SnGe₆STe₆ (#8), neutral vacant Ge site (site 6 of 6), pure-element reservoirs, 42-atom supercell | r2SCAN+rVV10 | energy of formation 0.19 eV
BaAu₁₁Zn (#2), neutral N at an interstitial site, pure-element reservoirs, 26-atom supercell | AM05 (remark: doubtful: it includes the strain energy of another functional's geometry) | energy of formation 2.11 eV